AcCdRbTe3 in Cmcm by r2SCAN → mass that the first step takes up as O2 2.0 %
HoNiSb2 in P4/nmm by r2SCAN → mass that the first step takes up as O2 3.4 %